{"compound": "Mo15N16", "space_group": "Cm", "method": "DFT-r2SCAN", "calculated density [g/cm³]": 8.71, "crystal binding energy relative to isolated atoms [eV per atom]": 5.70, "DOS at the Fermi level [per eV per atom]": 0.31}
{"compound": "BaNbO6PrSr", "space_group": "P21", "method": "r2SCAN+rVV10", "flatness of the equilibrium crystal shape": 1.04}